DFT results

GLLB-SC gives Cs2RbTl3I6 [C2/m, #12] (-2.4% equibiaxial strain in (001)) a calculated smallest direct gap of 5.440 eV. r2SCAN+D3(BJ) gives C8H8OS2 [P-1, #2] (+1.5% equibiaxial strain in (001)) a calculated smallest direct gap of 2.267 eV. HSE predicts that Rb2ZnSnTe4 [I-42m, #121] (lattice parameters set to Rb2CdSnTe4 values) has a calculated smallest direct gap of 1.932 eV. N12-SX predicts that fcc Ar [Fm-3m, #225] has a calculated smallest direct gap of 10.14 eV. In the lab, it shows a band gap of 14.15 eV (fcc). HSE predicts that Cs3Rb2CuBiSb [R3m] (at 6 GPa) has a calculated smallest direct gap of 1.894 eV and a hole mass (harmonic mean over directions) of 0.900 m_e. RS-DDH gives Ca2Sn3O8 [C2/m] a calculated smallest direct gap of 5.446 eV. HSE predicts that Ga2AlAs3 [Cmc21] (-1.5% uniaxial strain along [100]) has a calculated smallest direct gap of 1.775 eV, an energy relative to the unstrained cell of 2.123 meV/atom and a uniaxial stress, positive in tension of -1.914 GPa. HSE06+D3(BJ) gives C7H5Br2NO2 [P-1] (+1.5% uniaxial strain along [001]) a calculated smallest direct gap of 3.852 eV and a hole mass (harmonic mean over directions) of 3.079 m_e. WC predicts that Rb2Te5 [C2/m, #12] has a calculated smallest direct gap of 0.662 eV. HSE06+D3 gives C22H16N2 [P21/c] (at 2 GPa) a calculated smallest direct gap of 2.778 eV. M06-SX gives ZnSnAsP [I2_12_12_1, #24] (under uniaxial strain of +2.4% in the [100] direction) a calculated smallest direct gap of 1.210 eV. HSE predicts that Cd3HfSe2Br6 [P21/c] (on the lattice of Hg3HfSe2Br6) has a calculated smallest direct gap of 3.376 eV. r²SCAN predicts that Zn2HgTe3 [P1] (-2.4% uniaxial strain along [001]) has a calculated smallest direct gap of 0.640 eV. HSEsol predicts that AgLi2IrH6 [P-3m1, #164] (-0.5% equibiaxial strain in (0001)) has a calculated smallest direct gap of 3.656 eV. r2SCAN+D3(BJ) predicts that C6Br4O6Ru2 [C2/m, #12] (shear strain of +3.6% between the [100] and [010] directions) has a calculated smallest direct gap of 2.617 eV. r²SCAN predicts that pyrochlore-type In2Si2O7 (shear strain of +1.8% between the [001] and [110] directions) has a calculated smallest direct gap of 3.148 eV.